Simulation summary

Cu (Fm-3m), biaxial tension, εxx = εyy, σzz = 0, z ⊥ (100)
functional: r²SCAN
lowest phonon frequency at 5% biaxial strain (small-supercell wavevectors, translational modes excluded, negative if imaginary): 2.16 THz

WSi2 (I4/mmm), C11b structure, under a constant hydrostatic pressure of 4 GPa, in tension along [100], other stresses relaxed, stress and strain counted from the hydrostatic state
functional: r²SCAN
min. phonon freq. (10% tensile strain, small-supercell q-points, excl. Γ acoustic modes, imaginary if < 0): 2.83 THz
min. phonon freq. (12.5% tensile strain, small-supercell q-points, excl. Γ acoustic modes, imaginary if < 0): 1.66 THz

hafnium oxide HfO2 (P21/c), baddeleyite-type, a < b < c setting, β = 100°, relaxed (pure) shear on the (011)[100] slip system
functional: r²SCAN
lowest zone-center optical phonon frequency at 11.4% shear strain (negative if imaginary): 3.26 THz

titanium nitride TiN (Fm-3m), [100] tensile test at a constant confining pressure of 4 GPa, other stresses relaxed, stress and strain measured from the hydrostatically compressed state
functional: r²SCAN
min. phonon freq. (7.5% tensile strain, small-supercell q-points, excl. Γ acoustic modes, imaginary if < 0): 1.28 THz

GaN (P63mc), wurtzite structure, in shear on (10-11) along [-12-10], other stresses relaxed
functional: r²SCAN
lowest vibrational frequency of a small supercell strained 28% in shear (rigid translations removed, imaginary shown as negative): 2.85 THz

Mo (Im-3m), in uniaxial strain normal to (111), lateral lattice held
functional: r²SCAN
remark: past the first instability in r2SCAN
min. phonon freq. (15% tensile strain, small-supercell q-points, excl. Γ acoustic modes, imaginary if < 0): -0.48 THz
min. phonon freq. (18% tensile strain, small-supercell q-points, excl. Γ acoustic modes, imaginary if < 0): -1.13 THz
min. phonon freq. (27% tensile strain, small-supercell q-points, excl. Γ acoustic modes, imaginary if < 0): -2.61 THz

W (Im-3m), equitriaxial tensile stress state
functional: r²SCAN
remark: past the first instability in r2SCAN
lowest vibrational frequency of a small supercell at 12% average linear strain (rigid translations removed, imaginary shown as negative): -1.60 THz

RuAl intermetallic (Pm-3m), (110)[001] shear superimposed on a constant hydrostatic tensile stress of 2 GPa, other stress components relaxed, stress and strain relative to the hydrostatic state
functional: r²SCAN
remark: run without spin, though a magnetic state lies lower at the highest stress
lowest vibrational frequency of a small supercell strained 14% in shear (rigid translations removed, imaginary shown as negative): 1.97 THz
lowest vibrational frequency of a small supercell strained 17.5% in shear (rigid translations removed, imaginary shown as negative): 0.99 THz